DFT results

formula	symmetry	method	result
S1 Sc2 Te2	P-1, triclinic	r2SCAN+rVV10	crystallographic density Dx 4.72 g/cm^3; signed distance to the hull of all other phases (positive above) 17 meV/atom; E_coh per atom 4.98 eV/atom
NiCr3O6	Pc	r2SCAN+U	crystallographic density Dx 5.37 g/cm^3; signed distance to the hull of all other phases (positive above) 30 meV/atom; DOS(EF) 0.32 per eV per atom
O5 Y4	I4cm, tetragonal	r2SCAN	crystallographic density Dx 4.80 g/cm^3; signed distance to the hull of all other phases (positive above) 35 meV/atom; E_coh per atom 6.96 eV/atom
Mn2 Sc1 Ti4	R-3m, rhombohedral	r2SCAN	crystallographic density Dx 4.77 g/cm^3; signed distance to the hull of all other phases (positive above) 60 meV/atom; E_coh per atom 4.19 eV/atom; DOS(EF) 0.94 per eV per atom
Cu1 Pd2	Pnma, orthorhombic	r2SCAN	crystallographic density Dx 11.03 g/cm^3; E_coh per atom 4.10 eV/atom; DOS(EF) 0.827 per eV per atom
Ag4 Ni1 Pa1	Cmcm, orthorhombic	r2SCAN	crystallographic density Dx 11.37 g/cm^3; signed distance to the hull of all other phases (positive above) 32 meV/atom; E_coh per atom 3.83 eV/atom; DOS(EF) 0.55 per eV per atom
Li2 Na4 Te9 Ti3 Zr1	P3m1, trigonal	r2SCAN	crystallographic density Dx 4.87 g/cm^3; signed distance to the hull of all other phases (positive above) 60 meV/atom; E_coh per atom 3.50 eV/atom; DOS(EF) 0.39 per eV per atom
La2AlCr2N5	P-1	r2SCAN	crystallographic density Dx 6.14 g/cm^3; signed distance to the hull of all other phases (positive above) 118 meV/atom; E_coh per atom 5.41 eV/atom